DFT results

Compound  Space group  Case  Theory  Result
MnP-type IrSi  Pnma  uniaxial [010] strain of +3%  OFR2  calculated bandgap energy 0.00 eV
rhombohedral Bi$_6$O$_8$Se  R$\bar{3}$  with the lattice vectors of Bi$_6$O$_8$S  DFT-r2SCAN  mean nearest-neighbor separation 2.203 angstrom; mean Se-site bond distance (CN = 12) 3.185 angstrom